Computed values

Task: estimate the transition-state theory on optB88-vdW//r2SCAN+rVV10 (no better than guessing on published processes) result for the initial uptake of MoOCl4 with no inhibitor on bare Mo(110) against amorphous HfO2 having 6.7 F·nm⁻² (precursor partial pressure 10 Pa) (remark: r2SCAN+rVV10 missed its lab check on sticking probabilities; first steps on ideal surfaces, not a film's selectivity; one patch of a glass that a learned potential made; the limits are for a further step that takes 1 s or no time; the slab has a lower form; this approach missed its lab check on selectivity; uptake on Mo(110) may be too high; uptake on fluorinated HfO2 may be too low).
Answer: lower limit of log10 of the uptake rate on Mo(110) over that on fluorinated HfO2 (400 °C) 1.1, lower limit of log10 of the uptake rate on Mo(110) over that on fluorinated HfO2 (550 °C) 1.7, upper limit of log10 of the uptake rate on Mo(110) over that on fluorinated HfO2 (400 °C) 4.2 and upper limit of log10 of the uptake rate on Mo(110) over that on fluorinated HfO2 (550 °C) 6.4